Calculated properties

According to r²SCAN+U+rVV10, trigonal Mn5MoO13 in P-3, #147 (remark: the magnetic order is undecided) has a largest local moment of 2.71 μB, a net magnetization of 0.74 T and an energy of the lowest non-ferromagnetic order relative to the ferromagnetic state of 0.0 meV per magnetic atom. At the r²SCAN+rVV10 level, Sr24MoSi7O7N in P1 shows a largest local moment of 3.10 μB and a net magnetization of 0.03 T. According to r2SCAN, L21 MnCo2As has a largest local moment of 3.43 μB, a net magnetization of 1.48 T, an abs((N_↑ − N_↓)/(N_↑ + N_↓)) at E_F of 100 % and an energy of the lowest non-ferromagnetic order relative to the ferromagnetic state of 224 meV per magnetic atom. According to r2SCAN, Ag3V4S8 in Cm has a largest local moment of 1.57 μB and a net magnetization of 0.29 T. According to r2SCAN, rhombohedral Sr9Ir5O24 in R-3c, #167 has a largest local moment of 1.05 μB, a net magnetization of 0.00 T and an energy of the lowest non-ferromagnetic order relative to the ferromagnetic state of -88 meV per magnetic atom. According to r2SCAN, rhombohedral Ag3SiO4 in R3c, #161 has a largest local moment of 0.14 μB, a net magnetization of 0.10 T, an abs((N_↑ − N_↓)/(N_↑ + N_↓)) at E_F of 17 % and an energy of the lowest non-ferromagnetic order relative to the ferromagnetic state of 6 meV per magnetic atom. According to r2SCAN, hexagonal UReB4 in P-6m2, #187 has a largest local moment of 1.32 μB, a net magnetization of 0.32 T, an abs((N_↑ − N_↓)/(N_↑ + N_↓)) at E_F of 7 % and an energy of the lowest non-ferromagnetic order relative to the ferromagnetic state of 10 meV per magnetic atom. According to r2SCAN, orthorhombic Ta4V12Ge3C12As3 in Pmm2, #25 (remark: the magnetic order is undecided) has a largest local moment of 0.66 μB, a net magnetization of 0.00 T and an abs((N_↑ − N_↓)/(N_↑ + N_↓)) at E_F of 0.00 %.